First-principles data

NbRuVW [F$\bar{4}$3m], in the unit cell of VWMoRu by HSE06 => calculated band gap 0.00 eV
Ag$_2$GeHgTe$_4$ [I$\bar{4}$2m], biaxially strained by +1.5% in the (100) plane by r2SCAN => calculated band gap 0.00 eV
PbZn4Te5 [Imm2], on the lattice of HgZn4Te5 by HSE06 => calculated band gap 1.50 eV
Al$_7$As$_6$P [R3m], in the unit cell of Ga$_7$PAs$_6$ by HSE06 => calculated band gap 2.05 eV